Simulation summary

| formula | space group | case | measured | method | remark | γ_surf [J/m²] |
|---|---|---|---|---|---|---|
| B20 NiSi | P213 | (001) surface, 4.5 Å film | - | PBEsol | doubtful: it includes the strain energy of another functional's geometry | 1.2 |
| rocksalt MgS | - | (001) surface, 7.8 Å film | - | SCAN | - | 0.5 |
| hexagonal ZnS | - | (11-20) surface, 5.7 Å film | - | PBEsol+D3(BJ) | doubtful: it includes the strain energy of another functional's geometry | 0.8 |
| ordered Ta0.25Nb0.75S2 | Cmmm | (100) surface, 4.2 Å film | - | r2SCAN | - | 0.8 |
| L1₂-ordered AgPt3 | - | (111) surface, 9.1 Å film | - | RPBE | doubtful: it includes the strain energy of another functional's geometry | 0.8 |
| C1 O1 Tl2 | P3m1 | (11-20) surface, 3.8 Å film | - | PBE | - | 0.4 |
| C3 Nb2 Ta1 | Immm | (001) surface, 14.3 Å film | - | PBEsol | doubtful: it includes the strain energy of another functional's geometry | 3.4 |
| β-Si3N4 | P63/m | (0001) surface, 4.4 Å film | Si3N4 (phase not stated): mean surface energy = 1.8 J/m² (powder, clean, not oxidised) | SevenNet-0+D3(BJ) (machine-learned potential) | - | 3.1 |
| rhombohedral Al4C3 | R-3m | (11-20) surface, 8.3 Å film | - | PET-OMAD-S (machine-learned potential) | - | 2.0 |
| NaNbO3 | R3c | (11-20) surface, 8.2 Å film | - | MACE-MPA-0 (machine-learned potential) | - | 0.8 |
| In2 N1 P1 | P3m1 | (11-20) surface, 7.6 Å film | - | PBEsol | - | 0.5 |
| Ag1 Al2 Cu1 | P4mm | (110) surface, 4.0 Å film | - | LDA | - | 1.3 |
| wurtzite AlN | P63mc | (11-20) surface, 6.3 Å film | - | PBE | - | 2.2 |
| trigonal Te | P3121 | (0001) surface, 10.0 Å film | - | PBE | doubtful: it includes the strain energy of another functional's geometry | 0.4 |
| As4 In5 N1 | R3m | (11-20) surface, 4.2 Å film | - | PET-MAD-S 1.6 (machine-learned potential) | - | 0.4 |
| Al1 As1 Ga2 P2 | Cm | (010) surface, 7.8 Å film | - | PET-MAD-S 1.6 (machine-learned potential) | - | 0.8 |